Calculated properties

Crystal  Symmetry  System  Functional  Result
Y2Br2Cl  C2/m  -  derived from a calculation of effective masses (r²SCAN on HSE06+D3's structure, without spin-orbit coupling)  limited electron density-of-states effective mass (r2SCAN) 1.95 m_0
CsCuCl2  I-4m2  -  r²SCAN+rVV10  computed lowest direct bandgap 2.47 eV
KCuO  I4/mmm  -  r²SCAN  average electron effective mass 0.65 m_0
Ra2SiO4  Pnma  temperature: 300  r²SCAN  largest principal value of the r2SCAN BTE lattice thermal conductivity tensor at 300 K 1.29 W/m-K; Tr(κL)/3 of the isotopically pure material at 300 K (BTE, r2SCAN functional) 1.14 W/m-K; four-phonon contribution to the total scattering rate of heat-carrying phonons at 300 K (BTE, r2SCAN) 16 %; MFP below which phonons contribute 50% of κ_lat at 300 K (r²SCAN, BTE) 15.4 nm
LuRhC2  Amm2  -  r²SCAN  G 74.6 GPa; Young's modulus 195 GPa
Zr5Pd3H  P63/mcm  -  r²SCAN  volumetric mass density 8.05 g cm⁻³; cohesive energy Ec 5.25 eV/atom; density of states at the Fermi level 1.131 per eV per atom
Li2SnSb  Fm-3m  -  r²SCAN, from the optical spectrum  ħω_p (Drude) 9.15 eV
ordered K0.5Li1.5Se  Pmn21  -  r²SCAN+rVV10  volumetric mass density 2.85 g cm⁻³; cohesive energy Ec 3.18 eV/atom